DFT results

## interstitial O in amorphous InGaZnO4 of low density (5.53 g/cm³), charge -1, with O bonded to Zn at 1.91 Å, Ga at 1.96 Å, Zn at 1.99 Å
r²SCAN results
remark: a learned potential made the glass
Bader charge of that O: -1.10 e